Na2CdSnSe2S2 (C2) | r2SCAN+rVV10 shifted to the HSE06 gap | refractive index at long wavelengths: 2.36 | electronic permittivity: 5.59 | refractive index at 589 nm: 2.55 | birefringence at long wavelengths: 0.206 | birefringence at 589 nm: 0.227 | onset of direct absorption at 1 per μm: 2.54 eV
antifluorite K2Se | HSE | computed band gap: 3.06 eV
NbSb3(PO4)6 (R3) | r²SCAN | elastic constant (C11): 99.8 GPa | elastic constant (C12): 41.2 GPa | elastic constant (C13): 48.1 GPa | elastic constant (C33): 87.8 GPa | elastic constant (C44): 45.4 GPa | elastic constant (C14): -14.3 GPa
C9H8OS (P212121) | r2SCAN+rVV10 | mean electron effective mass: 4.50 m_e